tetragonal ordered ZrSiSe0.25S0.75 (#107); DFT (LDA); mixing enthalpy with respect to P4/nmm ZrSiS and P4/nmm ZrSiSe 9.856 meV/atom
tetragonal ordered ZrSiSe0.5S0.5 (#99); PBE0-1/3 (remark: doubtful: it includes the strain energy of another functional's geometry); mixing enthalpy with respect to P4/nmm ZrSiS and P4/nmm ZrSiSe 10.70 meV/atom